[r2SCAN+rVV10] FeCaO2Cl [No. 12], neutral Fe-site vacancy, supercell of 30 atoms (remark: not the ground state): theoretical gap between filled and empty levels = 0.000 eV
[HSEsol] TiYSi2O7 [No. 5]: theoretical gap between filled and empty levels = 3.102 eV, largest spin moment on one atom = 0.776 μB
[LDA] SnSi10C [No. 6]: theoretical gap between filled and empty levels = 0.000 eV
[r2SCAN-L] ordered PtS0.8Se1.2 [No. 164], neutral Se-site vacancy (site 3 of 3), supercell of 60 atoms: theoretical gap between filled and empty levels = 0.000 eV
[AM05] In2Ga3AlSb6 [Pm], neutral Ga vacancy (site 2 of 3), 24-atom cell: theoretical gap between filled and empty levels = 0.000 eV
[LDA] antiperovskite AuRb3O: theoretical gap between filled and empty levels = 0.035 eV
[HSE06] Ge5C [P-3m1], neutral C vacancy, 36-atom cell: theoretical gap between filled and empty levels = 0.000 eV
[HSE06] HgCd7S6Te2 [No. 156], Cl atom occupying a S lattice site (site 1 of 6), 1 of 18 replaced: theoretical gap between filled and empty levels = 0.000 eV
[r2SCAN] ordered Mg0.875Zn0.125O [No. 166], In atom occupying a Mg lattice site (site 2 of 4), dopant: In, 4.76%: theoretical gap between filled and empty levels = 0.000 eV
[LDA] In7P2As2Sb3 [Cm], Ge substituting for As (site 2 of 2), 1 in 6: theoretical gap between filled and empty levels = 0.000 eV
[HSE06+D3(BJ)] ZrI2Cl [No. 38]: theoretical gap between filled and empty levels = 0.830 eV
[optB86b-vdW] HgPb7Te8 [No. 47], Bi atom occupying a Te lattice site (site 1 of 5), 1 of 16 replaced: theoretical gap between filled and empty levels = 0.000 eV
[MS1] Ga5N2As2Sb [No. 160], Sn atom occupying an As lattice site (site 1 of 2), 1 of 8 replaced: theoretical gap between filled and empty levels = 0.000 eV
[r2SCAN+rVV10] GeSb2Se2Te2 [No. 8], I atom occupying a Te lattice site (next to 3 Sb), 1 of 12 replaced: theoretical gap between filled and empty levels = 0.000 eV
[rVV10] epsilon-InSe, Na atom occupying a Se lattice site (site 2 of 2), 1 of 16 replaced: theoretical gap between filled and empty levels = 0.000 eV
[PBEsol+D3] Ca2GeP2 [No. 36], neutral Li at an interstitial site, supercell of 30 atoms: theoretical gap between filled and empty levels = 0.000 eV